Simulation summary

Calculations on cubic O19 Os6 Yb4 in I23 with DFT (r2SCAN) yield a net moment of 0.00 μB per atom.

Calculations on monoclinic Ca2 O6 Sc1 Zr1 in P21/c with DFT (r2SCAN) yield a net moment of 0.10 μB per atom.

With DFT (r2SCAN), we obtain for monoclinic Ba3 Ca2 Sr7 in P2/m a net moment of 0.01 μB per atom.

With DFT (r2SCAN), we obtain for tetragonal Fe2 Mo1 Ni9 in P4/mmm a net moment of 0.92 μB per atom.

Calculations on trigonal Ir1 Mg1 O6 Rh1 in P-31c with DFT (r2SCAN) yield a net moment of 0.29 μB per atom.

With DFT (r2SCAN), we obtain for monoclinic O6 Pu1 Ta1 in C2/m a net moment of 0.00 μB per atom.

With DFT (r2SCAN), we obtain for orthorhombic Co1 Ir2 Sr2 in Immm a net moment of 0.00 μB per atom.

With DFT (r2SCAN), we obtain for Ce2Pd2Cd in P4/mbm a net moment of 0.00 μB per atom.

With DFT (r2SCAN), we obtain for Sr5Al in C2/m a net moment of 0.00 μB per atom.

Calculations on rhombohedral Cs2 Hg1 Np3 S8 in R3m with r2SCAN+rVV10 yield a net moment of 0.50 μB per atom.

Calculations on orthorhombic Mn6 O11 Sr1 in Cmc21 with r2SCAN+U yield a net moment of 0.00 μB per atom.

Calculations on double perovskite Sr2LuReO6 with DFT (r2SCAN) yield a net moment of 0.00 μB per atom.

Calculations on monoclinic Co1 Ni1 O6 Te2 in C2 with r2SCAN+U yield a net moment of 0.10 μB per atom.

With r2SCAN+U, we obtain for ZnCoSnO4 in Imma a net moment of 0.00 μB per atom.

Calculations on monoclinic La1 Np2 Rb3 Te6 in C2/m with r2SCAN+rVV10 yield a net moment of 0.67 μB per atom.

Calculations on Y4CBiSb in Cmcm with r2SCAN+rVV10 yield a net moment of 0.15 μB per atom.